When C replacing Si near the SiO2/4H-SiC interfaces on both polar faces (model 3) (1.7 Å into the amorphous SiO2 from interface 1, the Si face, (0001), of 4H-SiC against SiO2, at a site bonded to 4 O) is calculated with HSE06 hybrid DFT (remark: one site in one model), the net magnetic moment (spin only) in charge state -1 is 1 μ_B, the shortest bond length of the C atom, to O, charge state -1 is 1.348 Å, the IAO charge on the carbon atom (q = -1) is 0.51 e and the maximum on-site spin moment from Hirshfeld partitioning, on C, charge state -1 is 0.56 μ_B.

We ran HSE06 hybrid DFT on O-deficient site (V_O) with 2 H added, close to the monoclinic HfO2(001)/a-SiO2 interface (0.2 Å into the monoclinic HfO2 from interface 1) (remark: one site in one model) and found that its net magnetic moment (spin only) in charge state +1 is 1 μ_B and its maximum on-site spin moment from Hirshfeld partitioning, on Hf, charge state +1 is 0.32 μ_B.